With DFT-r2SCAN, we obtain for Pt9CuSb2 (P4/mmm, tetragonal) an avg. Im ε_inter for λ from 800 to 2500 nm of 41. Calculations on CeNiSn (Pnma, orthorhombic) with DFT-r2SCAN yield an avg. Im ε_inter for λ from 800 to 2500 nm of 25.